1. hexagonal Ti2PSb (#194), uniaxial strain ε = -2% along [11-20]: optB88-vdW calculated band gap 0.00 eV
2. ScMn2 (Fd-3m), on the lattice of ScOs2: HSE06 calculated band gap 0.00 eV
3. trigonal zinc sulfide (#156): PBEsol calculated band gap 2.09 eV; vs measured: ZnS (zinc blende, F-43m): band gap = 3.7 eV
4. orthorhombic InGaPSb (#17), +3% (001) biaxial strain: WC calculated band gap 0.00 eV
5. Zr4S2Se5Te (P3m1), -1.5% biaxial strain in the (0001) plane, other dimensions held: rev-vdW-DF2 calculated band gap 0.00 eV
6. CS2 (Cmce), at 4 GPa: LDA calculated band gap 2.05 eV
7. tetragonal Mo8Cr (#139), biaxially strained by +2% in the (001) plane, cell otherwise fixed: HSE12s calculated band gap 0.00 eV
8. monoclinic C3Si7 (#8), +2.4% (001) biaxial strain: SCAN calculated band gap 0.00 eV